First-principles data

We ran DFT-HSE06 on Pd substituting for Si (Pd_Si) in α-quartz SiO₂ (net spin 1 μB at charge +1 and 2 μB at charge 0) (remark: the spin is unsure; a lower state was found; such values missed their lab check) and found that its reorganisation energy λ for q = +1, starting at the q = 0 equilibrium geometry is 0.90 eV, its Huang–Rhys factor for lattice relaxation after the charge-state change 0 → +1, evaluated in charge state +1 is 30, its effective phonon energy at charge +1, +1/0 configuration coordinate is 21 meV, its reorganisation energy λ for q = 0, starting at the q = +1 equilibrium geometry is 1.16 eV, its Huang–Rhys factor for lattice relaxation after the charge-state change +1 → 0, evaluated in charge state 0 is 33 and its effective phonon energy at charge 0, +1/0 configuration coordinate is 28 meV.